Simulation summary

BaLaPt2Zn2 [P-3m1] | hybrid DFT (HSE06) | bulk modulus 64 GPa
Co$_{4}$HfTaSi$_{4}$ [Cmmm] | MACE-MPA-0 (machine-learned potential) | bulk modulus 205 GPa
YAgTe$_{2}$ [P$\bar{3}$m1] | hybrid DFT (HSE06) | bulk modulus 49 GPa
Hg$_{2}$Pd$_{3}$ [C2/m] | DFT (r2SCAN) | bulk modulus 135 GPa
Ti$_{3}$Ag$_{5}$ [Amm2] | DFT-PBEsol | bulk modulus 124 GPa
Mg$_{6}$ZnSe$_{3}$Te$_{4}$ [R3m] | PET-MAD-S 1.6 (machine-learned potential) | bulk modulus 42 GPa
Cr$_{2}$Pt$_{3}$ [I4/mmm] | DFT (r2SCAN) (remark: doubtful: it relaxed to a cell whose proportions differ from the given one's by over 8%) | bulk modulus 201 GPa
Sn$_{2}$Ge$_{5}$Pb [R3m] | DFT (r2SCAN) | bulk modulus 51 GPa
Y$_{3}$Zn$_{2}$In [P4/mmm] | SevenNet-0 (machine-learned potential) | bulk modulus 62 GPa
RbCdYBr$_{5}$Cl [P1] | DFT-PBEsol | bulk modulus 12 GPa
SbRuF$_{6}$ [R$\bar{3}$] | PET-OMat-S (machine-learned potential) | bulk modulus 17 GPa
SrCuZn2In [Imm2] | DFT-PBEsol | bulk modulus 60 GPa
NiAu2Zn3 [P4/mmm] | DFT-PBEsol | bulk modulus 151 GPa
Ba2ZrPtO6 [Fm-3m] | PET-OMat-S (machine-learned potential) | bulk modulus 157 GPa
SrPtWO$_{6}$ [P312] | DFT-PBEsol | bulk modulus 101 GPa
Y$_{2}$NiMg [P4/mmm] | MACE-MPA-0 (machine-learned potential) | bulk modulus 51 GPa